Computed values

SG4 predicts that Li2YO6I (11-20) [R-3, #148] (7.7 Å thick) has a conduction band minimum below the vacuum level of 5.0 eV. TASK gives the (100) surface of TlSbF6 [C2/m] (15.3 Å film) a conduction band minimum below the vacuum level of 3.4 eV. N12-SX gives a (10-10) film of AlSiO3 (about 8 Å thick (on the ordered crystal's own axes)) a conduction band minimum below the vacuum level of 1.6 eV. PBEsol gives a slab model of the (11-20) surface of Sr2BiI (film thickness ~10 Å, plane indexed on the ordered lattice, Sb replacing the outermost Bi atoms) a conduction band minimum below the vacuum level of 2.7 eV. TM predicts that the (010) surface of GaAl3P2Sb2 [Cm] (4.1 Å film) has a conduction band minimum below the vacuum level of 3.7 eV. HSE12 gives a nanosheet of ordered InSe0.75S0.25 [Pm, #6] (2 monolayers) (remark: doubtful) a conduction band minimum below the vacuum level of 4.2 eV. r²SCAN predicts that the (11-20) surface of Mg2Cd2S3Te [R3m] (10.5 Å film) has a conduction band minimum below the vacuum level of 3.8 eV. HSE06+D3 gives a sheet of Sn3PtS8 [P2/m] (2 layers) a conduction band minimum below the vacuum level of 4.5 eV. TASK predicts that the (11-20) surface of NaBeSb [P63/mmc] (6.2 Å film) has a conduction band minimum below the vacuum level of 2.8 eV. HSE06 predicts that the point defect Bi_Pt in a sheet of HfSnPtS6 (1/4 substitution) has a conduction band minimum below the vacuum level of 6.5 eV. LDA gives a nanosheet of ZrICl [C2/m, #12] (1 monolayer) a conduction band minimum below the vacuum level of 3.5 eV. sX-LDA gives a (101) film of BaCaAsF (about 8 Å thick (on the ordered crystal's own axes), with Pb for the outermost Ca) a conduction band minimum below the vacuum level of 2.9 eV. optB86b-vdW gives a sheet of Pt3PdSe8 [R-3m] (1 layer) a conduction band minimum below the vacuum level of 4.9 eV. HSE06 gives LiCdInSe3 (010) [Cm, #8] (4.2 Å thick) a conduction band minimum below the vacuum level of 3.5 eV. PBEsol predicts that BaBF5 (100) [Pmn21, #31] (5.0 Å thick) has a conduction band minimum below the vacuum level of 1.7 eV. HSE12 predicts that CsYbI3 (100) [Pnma, #62] (8.6 Å thick) (remark: 4f levels left out) has a conduction band minimum below the vacuum level of 2.1 eV.